First-principles data

compound; system; functional; result
aqueous [Zn(C2H3O3)(H2O)4]⁺; "octahedral, singlet, ligand bound by 1 alcohol OH and 1 carboxyl O, protonated at coordinated alcohol O; ligand, in any protonation state: glycolate"; B3LYP-D4/C-PCM with 12 explicit outer waters; "mean Zn–O_carboxyl distance 2.081 Å; mean bond length from Zn to the ligand's alcohol OH 2.122 Å; ⟨r(Zn–OH2)⟩ 2.143 Å; H-bond count with outer waters (solute as donor) 8; no. of H-bonds accepted from outer H₂O 4"
[Zn(C3H6NO2)(H2O)4]⁺(aq); "octahedral, singlet, ligand bound by 1 amine N and 1 carboxyl O; ligand, in any protonation state: L-alaninate"; B3LYP-D4/C-PCM with 12 explicit outer waters; "mean Zn–O_carboxyl distance 2.094 Å; average bond distance between Zn and the amine N of the ligand 2.121 Å; ⟨r(Zn–OH2)⟩ 2.176 Å; H-bond count with outer waters (solute as donor) 9; no. of H-bonds accepted from outer H₂O 5"
[Zn(CHO2)(H2O)5]⁺(aq); "octahedral, singlet, ligand bound by 1 carboxyl O; ligand, in any protonation state: formate"; B3LYP-D4/C-PCM with 12 explicit outer waters; "mean Zn–O_carboxyl distance 2.118 Å; ⟨r(Zn–OH2)⟩ 2.141 Å; H-bond count with outer waters (solute as donor) 9; no. of H-bonds accepted from outer H₂O 4"
Zn(C3H2O4)2(H2O)²⁻ ion in water solution; "trigonal bipyramidal, singlet, ligand bound by 4 carboxyl O; ligand, in any protonation state: malonate"; B3LYP-D4/C-PCM with 12 explicit outer waters; "mean Zn–O_carboxyl distance 2.050 Å; ⟨r(Zn–OH2)⟩ 2.044 Å; H-bond count with outer waters (solute as donor) 2; no. of H-bonds accepted from outer H₂O 9"
[Zn(C3H2O4)(OH)(H2O)4]⁻(aq); "octahedral, singlet, ligand bound by 1 carboxyl O; ligand, in any protonation state: malonate"; B3LYP-D4/C-PCM with 12 explicit outer waters; "mean Zn–O_carboxyl distance 2.158 Å; average zinc–hydroxide bond distance 2.016 Å; ⟨r(Zn–OH2)⟩ 2.179 Å; H-bond count with outer waters (solute as donor) 6; no. of H-bonds accepted from outer H₂O 9"